- bare AlN(10-10), band of the rock of CH3 bonded to N (the 3rd highest in wavenumber of 4 such; one mode per cell) at the reacting site after the step SiMe3(NMe2) → SiMe3* + NMe2*, 0.9 nm² cell: DFT-PBEsol (remark: the product may have lower forms) harmonic vibrational frequency 1051 1/cm
- H-saturated Ge(100)-2×1 (two H per dimer, one on each Ge), band of the skeletal bend at N bonded to two C and Hf (mixed with the skeletal bend at Hf bonded to Ge and three N; N-C stretch of CH3 bonded to N; the highest in wavenumber of 3 such; one mode per cell) at the reacting site after the step Ge-H* + Hf(NEtMe)4 → Ge-Hf(NEtMe)3* + HNEtMe, 1.3 nm² cell: r2SCAN+rVV10 (remark: the product may have lower forms) harmonic vibrational frequency 1143 1/cm
- gaseous AsH(OH), name: hydrido(hydroxo)arsenic: ωB97X-D3(BJ) harmonic frequency 1 of 6 (lowest to highest) 403 1/cm, harmonic frequency 2 of 6 (lowest to highest) 701 1/cm, harmonic frequency 3 of 6 (lowest to highest) 820 1/cm, harmonic frequency 4 of 6 (lowest to highest) 1052 1/cm, harmonic frequency 5 of 6 (lowest to highest) 2236 1/cm, harmonic frequency 6 of 6 (lowest to highest) 3875 1/cm
- otherwise hydrogen-terminated Si(110) surface, band of the Si-Si stretch of SiH3 bonded to Si (mixed with the motion of the slab's own bonds; one mode per cell) at the reacting site after the step SiH4(g) → SiH3* + H* (at two bonded surface atoms (bare Si and bare Si)), 1.3 nm² cell: r2SCAN+rVV10 (remark: the product may have lower forms; less sure, as it couples to atoms that were held) harmonic vibrational frequency 452 1/cm
- α-cristobalite SiO2(101) with 4.9 single silanols per nm², gain peak (mostly the O-H stretch of OH bonded to Si) in the infrared difference spectrum (after less before, reacting groups only, field normal to the surface, 20 cm-1 line width) of the step O-H* + SiMe3Cl → O-SiMe2Cl* + CH4, 1.6 nm² cell: r2SCAN+rVV10 (remark: such values missed their lab check in r2SCAN+rVV10; the product may have lower forms) harmonic vibrational frequency 3785 1/cm
- β-Si$_3$N$_4$(10$\bar{1}$0) with surface densities of 4.5 nm⁻² for NH$_2$ and 4.5 nm⁻² for NH, band of the wag of NH2 bonded to Si (mixed with the motion of the slab's own bonds; Si-N stretch of NH2 bonded to Si; 6 modes per cell), 1.3 nm² cell: rev-vdW-DF2 (remark: such values missed their lab check in r2SCAN+rVV10; less sure, as it couples to atoms that were held) ω$_{harm}$ (intensity-weighted mean) 696 1/cm
- hydroxylated monoclinic HfO$_2$($\bar{1}$11) with terminal and bridging OH densities of 2.3 and 2.3 nm⁻² respectively, band of the O-H stretch of hydrogen-bonded OH bonded to two Hf (3 modes per cell), 1.3 nm² cell: r2SCAN+rVV10 (remark: such values missed their lab check in r2SCAN+rVV10) ω$_{harm}$ (intensity-weighted mean) 3112 1/cm, harmonic vibrational frequency upon H-to-D isotopic substitution 2270 1/cm
- gaseous PHCl2, name: dichlorophosphine: ωB97X-D3(BJ) harmonic frequency 1 of 6 (lowest to highest) 204 1/cm, harmonic frequency 2 of 6 (lowest to highest) 533 1/cm, harmonic frequency 3 of 6 (lowest to highest) 534 1/cm, harmonic frequency 4 of 6 (lowest to highest) 876 1/cm, harmonic frequency 5 of 6 (lowest to highest) 924 1/cm, harmonic frequency 6 of 6 (lowest to highest) 2438 1/cm
- gaseous HfO2⁻, doublet, anion of: hafnium dioxide: ωB97X-D3(BJ) harmonic frequency 1 of 3 (lowest to highest) 258 1/cm, harmonic frequency 2 of 3 (lowest to highest) 785 1/cm, harmonic frequency 3 of 3 (lowest to highest) 874 1/cm
- wurtzite ZnO (space group #186), defect pair of substitutional nitrogen on the oxygen site and an oxygen-site vacancy, charge -1, Cs symmetry, local vibrational mode: the 3rd highest of 3, mainly a stretch of Zn-N: DFT-r2SCAN (remark: its lab check passed, but had no case like this; may lie within the host's longitudinal optical band) harmonic frequency 607 1/cm, ν̃_harm (¹⁴N → ¹⁵N at the defect's N) 592 1/cm
- zinc-blende GaAs (space group #216), defect pair of substitutional boron on the gallium site and hydrogen in an interstitial position, charge 0, C3v symmetry, local vibrational mode: the 2nd highest of 4, a bend or wag of H across its bond to B, 2-fold degenerate: RPBE at r2SCAN's lattice harmonic wavenumber for a supercell of 64 lattice sites with single-k-point sampling 755 1/cm
- 2H-WSe$_2$ (space group #194), defect pair of substitutional nitrogen on the selenium site and hydrogen in an interstitial position, 2H polytype, at the measured lattice, charge 0, C3v symmetry, local vibrational mode: the highest of 5, mainly a stretch of N-H: DFT-r2SCAN harmonic frequency 3460 1/cm, harmonic wavenumber with deuterium substituted for the hydrogen atom of the defect 2532 1/cm, ν̃_harm (¹⁴N → ¹⁵N at the defect's N) 3452 1/cm
- amorphous Si$_2$N$_2$O with surface NH$_2$ (1.7 nm⁻²), OH (3.4 nm⁻²) and NH (3.4 nm⁻²), band of the Si-O stretch of OH bonded to Si (mixed with the motion of the slab's own bonds; the higher in wavenumber of 2 such; 3 modes per cell), 1.2 nm² cell: DFT-PBEsol (remark: such values missed their lab check in r2SCAN+rVV10; one small patch, and a learned potential made the glass) ω$_{harm}$ (intensity-weighted mean) 937 1/cm
- OH-terminated α-Al$_2$O$_3$(0001) with 15.3 bridging OH nm⁻², band of the bend of OH bonded to two Al (the 2nd highest in wavenumber of 3 such; 2 modes per cell) at the reacting site after the step O-H* + MoF6 → O-MoF5* + HF, 1.4 nm² cell: rev-vdW-DF2 (remark: such values missed their lab check in r2SCAN+rVV10; the product may have lower forms) ω$_{harm}$ (intensity-weighted mean) 836 1/cm
- 4H-SiC (space group P63mc), Si on C's site, 4H polytype, charge 0, C3v symmetry, local vibrational mode: the 2nd highest of 2, 2-fold degenerate, in a phonon gap: DFT-r2SCAN (remark: its lab check passed, but had no case like this) harmonic frequency 675 1/cm, harmonic LVM frequency ω with ³⁰Si instead of ²⁸Si as the defect Si atom 665 1/cm
- ordered Hf$_{0.5}$Zr$_{0.5}$O$_2$ (space group #7), defect pair of substitutional yttrium on the hafnium site and hydrogen in an interstitial position, polar orthorhombic phase, Hf and Zr in alternate (001) planes, charge 0, C1 symmetry, local vibrational mode: the 2nd highest of 2, a bend or wag of H across its bond to O: RPBE at r2SCAN's lattice harmonic frequency 928 1/cm
- gaseous LaOBr⁺, doublet, cation of: bromooxolanthanum: ωB97X-D3(BJ) harmonic frequency 1 of 3 (lowest to highest) 80 1/cm, harmonic frequency 2 of 3 (lowest to highest) 290 1/cm, harmonic frequency 3 of 3 (lowest to highest) 556 1/cm
- hydroxyl-covered monoclinic ZrO$_2$($\bar{1}$11) with 4.5 bridged OH groups per nm², band of the rock of CH3 bonded to Si (mixed with the antisymmetric Si-C stretch of CH3 bonded to Si; the 3rd highest in wavenumber of 3 such; 2 modes per cell) at the reacting site after the step O-H* + SiMe3(NMe2) → O-SiMe3* + HNMe2, 1.3 nm² cell: rev-vdW-DF2 (remark: such values missed their lab check in r2SCAN+rVV10; the product may have lower forms) ω$_{harm}$ (intensity-weighted mean) 667 1/cm
- bixbyite In2O3 (space group Ia-3), interstitial H next to interstitial O, charge +1, C1 symmetry, local vibrational mode: the highest of 4, mainly a stretch of O-H: HSE06 at r2SCAN's lattice (remark: rough, as the stretch pulls hard on its neighbours) harmonic wavenumber for a supercell of 80 lattice sites with single-k-point sampling 2764 1/cm